DFT results

Q: What does DFT-r2SCAN give for AcCuOTe [P4/nmm]?
A: The heat of formation is -2.08 eV/atom.

Q: What does rSCAN give for ordered BeMgSe1.5Te0.5 [R3m]?
A: The heat of formation is -0.95 eV/atom.